Computed values

[LDA] SnGeSe2 (P4/mmm) (remark: doubtful: the cell and its end members may not have kept one structure): energy relative to the composition-weighted average of SnSe and GeSe in their Fm3̄m forms = 32.56 meV atom⁻¹